First-principles data

Q: What does r²SCAN+rVV10 give for monoclinic Ni3Fe2 (C2/m)?
A: The density of states within about 0.4 eV of the Fermi level is 0.723 states/eV per atom, the spin polarisation near the Fermi level is -62.43 % and the largest spin moment on one atom is 3.037 μB.

Task: estimate the DFT (LDA) result for Pt8Bi (C2/m).
Answer: density of states within about 0.4 eV of the Fermi level 1.070 states/eV per atom

Task: estimate the DFT (PBEsol) result for Ag substituting for Pd (5-fold site) in tetragonal InPd3La2Si4 (P-4m2) (substitution level 1/12).
Answer: density of states within about 0.4 eV of the Fermi level 0.331 states/eV per atom

Q: What does optB88-vdW give for a neutral Ag vacancy (next to 9 Ag and 5 Ti) in Ti3Ag4 (I4/mmm) (35-atom cell)?
A: The density of states within about 0.4 eV of the Fermi level is 0.722 states/eV per atom, the spin polarisation near the Fermi level is 5.88 %, the net spin moment of the cell is 3.612 μB and the largest spin moment on one atom is 0.822 μB.